Simulation summary

Q: What does DFT-PBEsol give for a neutral vacant carbon site (VC) in Sc8C3N (space group No. 166) (24-atom cell)?
A: The density of states within about 0.4 eV of the Fermi energy is 0.854 states/eV per atom.

Task: estimate the r2SCAN+SOC result for Hf2S (dihafnium sulfide) (space group No. 194).
Answer: density of states within about 0.4 eV of the Fermi energy 0.440 states/eV per atom